DFT results

According to PBE+U, rhombohedral GaRh5Gd [R-3, rhombohedral] has a magnetic moment of 1.01 μB per atom. At the r2SCAN+D3(BJ) level, triclinic C14H20MnN2O10 [P-1, triclinic] shows a magnetic moment of 0.11 μB per atom. According to PBEsol, TiNbCo4Ag2 [P-4m2] has a magnetic moment of 0.08 μB per atom. At the WC level, cubic GaNiPtMn [F-43m, cubic] (at p = 4 GPa) shows a magnetic moment of 1.01 μB per atom. According to PBEsol+SOC, monoclinic NiMg4O5 [C2/m, monoclinic] (parallel spin alignment) has a magnetic moment of 0.20 μB per atom. At the HSE06 level, Fe4ZnGa3 [R-3m] shows a magnetic moment of 1.37 μB per atom. At the TM level, RuAgCo [P3m1] (on the lattice of RuIrCo) shows a magnetic moment of 0.49 μB per atom. According to optB88-vdW, orthorhombic Ag4Pd3Mn [Immm, orthorhombic] (FM spin arrangement) has a magnetic moment of 0.57 μB per atom.